At the HSE06+D3(BJ) level, In₃GaSe₃S (space group R3m, no. 160) (pressurized to 1 GPa) shows a calculated band gap of 1.27 eV. According to rVV10, ZrW₂S₂Se₄ (space group C2, no. 5) has a density of states within about 0.2 eV of the Fermi level of 0.683 states/eV per atom. At the PET-OMat-S (machine-learned potential) level, Th2N2Se (space group P-3m1) (-1% uniaxial strain along [1-100]) shows a volume of 20.3 Å³/atom. According to r2SCAN+SOC, lanthanum iridium phosphide (LaIrP) (space group I4₁md, no. 109) has a density of states within about 0.2 eV of the Fermi level of 0.592 states/eV per atom. According to SCAN, Pb3MgSnS5 (space group R3m) has a hole mass (harmonic mean over directions) of 0.184 m_e. According to DFT-r2SCAN, L12 Pt₃Ni (space group Pm-3m, no. 221) (strained +2.25% in shear between [110] and [001]) (remark: doubtful: the cells may be in different spin or electronic states, so their differences needn't come from the stated change) has an energy relative to the unstrained cell of -6.255 meV/atom. According to SevenNet-0 (machine-learned potential), intermetallic TaNbRu₄Ni₂ (space group I4/mmm, no. 139) has a lowest optical phonon at the zone centre (negative if imaginary) of 39.54 cm⁻¹. According to HISS+SOC, Ba₄BiAsO₈ (space group Cmmm, no. 65) (ε_[100] = -0.75%, uniaxial) has a volume of 16.4 Å³/atom. According to PET-OMat-S (machine-learned potential), δ-tungsten mononitride (remark: without LO-TO splitting) has a highest zone-center phonon of 389 cm-1. At the DFT-PBEsol level, mercury zinc selenide (HgZn₅Se₆) (space group C222, no. 21) (remark: doubtful) shows a mean electronic relative permittivity of 8.398, a mean lattice thermal conductivity at 300 K of 3.833 W/(m K), a mean lattice thermal conductivity at 300 K with a single isotope of each element of 3.899 W/(m K) and a long-wavelength refractive index (mean over directions) of 2.898. According to DFT-PBEsol, calcium copper nickel phosphide (CaCuNiP₂) (space group I-4m2, no. 119) has a formation energy of -0.79 eV/atom. At the r2SCAN+D3(BJ)-ATM level, MgB2Se2S2 (space group Cm) shows an electron effective mass of 0.55 m_e. Experimentally, La2Hf2O7 (Fd-3m) has a band gap of 5.6 eV (film, photoconductivity). According to DD-RSH-CAM, LHO (space group Fd-3m, no. 227) (cell parameters taken from Lu₂Hf₂O₇) has a calculated band gap of 7.23 eV. At the vdW-DF3-opt2 level, Hf₃S₃Se₂Te (space group P3m1, no. 156) shows a density of states within about 0.2 eV of the Fermi level of 0.201 states/eV per atom. At the HSE12 level, V6WGe (space group Pm-3) shows a volume of 13.5 Å³/atom. According to AM05, cubic antiperovskite Sr₃PbO (+2% equibiaxial strain in (110), other strain components zero) has an energy relative to the unstrained cell of 7.470 meV/atom and a mean in-plane stress, positive in tension of 2.114 GPa.